## Ge3CO8 [P1], in the Si3CO8 lattice
DFT-PBEsol results
remark: without LO-TO splitting
highest phonon wavenumber at q = 0 (without LO–TO splitting): 1086 cm⁻¹

## PbCd3Se4 [Cm]
PET-OMAD-S (machine-learned potential) results
remark: without LO-TO splitting
highest phonon wavenumber at q = 0 (without LO–TO splitting): 196 cm⁻¹